Simulation summary

According to HSE12s, Ga3InTe2S2 in #156 ([1-100], [11-20] shear strain component = +1.12%) has a calculated bandgap energy of 0.60 eV. At the SOGGA11 level, Ga2TeS in P-3m1 (+2.25% shear strain between [1-100] and [0001]) shows a calculated bandgap energy of 1.02 eV. At the HSE06 level, GaAgPtPd in #139 shows a mean atomic volume of 15.4 Å^3/atom. According to PBEsol+SOC, Mn2La2O3S2 in #139 has a maximum site-projected spin moment of 4.137 μ_B and a maximum absolute site-resolved orbital moment m_orb of 0.001 μ_B.